Simulation summary

When RhNiAl2 (Cmmm) is calculated with r2SCAN, the density of states within about 0.2 eV of the Fermi level is 0.518 states/eV per atom, the mean Fermi velocity is 5.162 10⁵ m/s, the Drude plasma energy (mean over directions) is 6.010 eV and the resistivity times mean free path, ρλ (mean over directions) is 8.596 10⁻¹⁶ Ω m².
We ran v2-sregTM on Zr3Sn (P63/mmc) and found that its density of states within about 0.2 eV of the Fermi level is 0.849 states/eV per atom.
When Zn4Pt2InAl (P-6m2) is calculated with SG4, the density of states within about 0.2 eV of the Fermi level is 0.242 states/eV per atom.
We ran LDA on CrB-type strontium monosilicide (Cmcm) and found that its density of states within about 0.2 eV of the Fermi level is 0.393 states/eV per atom.
We ran PBEsol+SOC on VZnAl2 (I-4m2) and found that its density of states within about 0.2 eV of the Fermi level is 0.565 states/eV per atom.
When cadmium oxide (Pm-3m) is calculated with HSE12s, the density of states within about 0.2 eV of the Fermi level is 0.048 states/eV per atom.
We ran r2SCAN+SOC on Zr2MoCu (P4/mmm) and found that its density of states within about 0.2 eV of the Fermi level is 0.862 states/eV per atom and its mean Fermi velocity is 3.747 10⁵ m/s.
When Zr3S4Te2 (P3m1) is calculated with r2SCAN+rVV10, the density of states within about 0.2 eV of the Fermi level is 0.207 states/eV per atom.
We ran LDA on Co2Zn2Si (P-3m1) and found that its density of states within about 0.2 eV of the Fermi level is 0.569 states/eV per atom.
We ran LDA on HfNi2Si2 (I4/mmm) and found that its density of states within about 0.2 eV of the Fermi level is 0.508 states/eV per atom.
We ran HSE06 on Nb3Pd (Pm-3n) and found that its density of states within about 0.2 eV of the Fermi level is 0.731 states/eV per atom.
When Zr2PdSb3 (P-4m2) (-1.5% biaxial strain in the (001) plane) is calculated with r2SCAN, the density of states within about 0.2 eV of the Fermi level is 0.469 states/eV per atom, the energy relative to the unstrained cell is 5.857 meV/atom and the mean in-plane stress, positive in tension is -2.784 GPa.
When Ca2IrNi (R3m) is calculated with LDA, the density of states within about 0.2 eV of the Fermi level is 1.158 states/eV per atom, the mean Fermi velocity is 2.121 10⁵ m/s and the largest spin moment on one atom is 0.000 μB.
We ran LDA (VWN) on BaPt4Ga (F-43m) and found that its density of states within about 0.2 eV of the Fermi level is 0.297 states/eV per atom.
When NbRuRhCu (Pmmm) is calculated with TM, the density of states within about 0.2 eV of the Fermi level is 0.927 states/eV per atom and the mean Fermi velocity is 2.753 10⁵ m/s.
When AuSb2 (Pnnm) is calculated with HSE06, the density of states within about 0.2 eV of the Fermi level is 0.403 states/eV per atom.